Task: estimate the r²SCAN+rVV10 result for CsLiPbCl6 [P312, trigonal].
Answer: effective mass of electrons 2.10 m0

Task: estimate the r²SCAN result for Sr3In8Al3 [Immm, orthorhombic].
Answer: ratio of absorption cross-section to particle volume for a small sphere suspended in water at wavelengths of 400 to 700 nm 11 μm²/μm³ and ratio of absorption cross-section to particle volume for a small sphere suspended in water at wavelengths of 700 to 1350 nm 3.8 μm²/μm³

Q: What does r²SCAN give for Ba2Au3Ga6 [P-62m, hexagonal]?
A: The interband ε_2 at 3 eV is 12 and the interband ε_2 at 5 eV is 5.0.

Task: estimate the r²SCAN result for Pd9InSn2 [P4/mmm, tetragonal].
Answer: average interband dielectric loss factor ε″ over the 800–2500 nm band 35